DFT results

| Compound | System | Theory | Remark | ΔH(298 K) relative to separated reactants [kJ/mol] |
|---|---|---|---|---|
| reactant complex of the gas-phase abstraction Ru(EtCp)(dmpd) + F → Ru(cyclo[C(CH2CH2)CHCHCHCH])(dmpd) + HF | doublet; dmpd: 2,4-dimethylpentadienyl | PW6B95-D3(BJ)//ωB97X-D3(BJ) | not checked against measurements | -242.3 |
| entrance-channel complex of the gas-phase NiCl2 + H2S → NiH(SH)Cl2 oxidative addition | triplet | PBE0-D3(BJ)//ωB97X-D3(BJ) | not checked against measurements | -74.6 |
| the product complex of the gas-phase protolysis Rh(C2H4)2Cp + PH3 → Rh(C2H4)2(PH2) + CpH | singlet | PW6B95-D3(BJ)//ωB97X-D3(BJ) | not checked against measurements | 42.3 |
| entrance-channel complex of the gas-phase RhCl3 + CH3CH2I → Rh(C2H5)Cl3I oxidative addition | singlet | PW6B95-D3(BJ)//ωB97X-D3(BJ) | not checked against measurements; a ground state's spin is unsure | -87.6 |
| the reactant complex of the gas-phase protolysis MoCl5 + CH3CH2OH → Mo(CH3CH2O)Cl4 + HCl | doublet | r2SCAN-D4//ωB97X-D3(BJ) | not checked against measurements | -71.1 |
| the product complex of the gas-phase protolysis MnCp2 + HBr → MnCpBr + CpH | sextet | PW6B95-D3(BJ)//ωB97X-D3(BJ) | not checked against measurements; a ground state's spin is unsure | -95.2 |
| the reactant complex of the gas-phase protolysis TaH3Cp2 + HI → TaH2Cp2I + H2 | singlet | PBE0-D3(BJ)//ωB97X-D3(BJ) | not checked against measurements | -36.1 |
| complex of InH2(CH3) with BH2CH3 formed when InH(CH3)2 and BH3 exchange ligands in the gas phase | singlet | PBE0-D3(BJ)//ωB97X-D3(BJ) | not checked against measurements | -159.0 |